Calculated properties

GaF3(01-12) surface at its five-coordinated site, ligand transfer F* + HI → I* + HF, which hands I to a top Ga atom (originally bonded to 5 F), lateral cell area of 2.01 nm²
functional: rev-vdW-DF2//r²SCAN+rVV10
remark: not checked against measurements
adsorption energy of the unreacted molecule (negative = exothermic): -0.83 eV
final-state energy before desorption, relative to the separated reactants: -0.17 eV
ΔE (separated reactants → separated products, most stable surface structure found): -0.40 eV

B-Ta2O5, Fe dopant on a Ta site (Fe_Ta)
functional: r²SCAN
local magnetic moment on the Fe atom in charge state 0, within its PAW sphere: 2.24 Bohr magnetons
local magnetic moment on the Fe atom in charge state -1, within its PAW sphere: 3.26 Bohr magnetons
local magnetic moment on the Fe atom in charge state -2, within its PAW sphere: 4.10 Bohr magnetons
local magnetic moment on the Fe atom in charge state -3, within its PAW sphere: 3.67 Bohr magnetons